First-principles data

According to DFT-PBEsol, AuAgPd2In (space group R3m, No. 160) has a N(E) within ~0.2 eV of E_F of 0.434 states/eV per atom.

At the DFT-r2SCAN level, MoCo3B2 (space group P6/mmm, No. 191) shows a N(E) within ~0.2 eV of E_F of 0.685 states/eV per atom.